DFT results

With PBEsol, we obtain for ordered Hg0.25Mg0.125Zn0.625S0.5Te0.5 in #1 a ΔE_mix vs. Cm HgZn3S2Te2 and Cm HgMg3S2Te2 of -13.31 meV per atom.

Calculations on HgMg2ZnS2Te2 in P1 with TPSS (remark: doubtful: it includes the strain energy of another functional's geometry) yield a ΔE_mix vs. Cm HgZn3S2Te2 and Cm HgMg3S2Te2 of 28.64 meV per atom.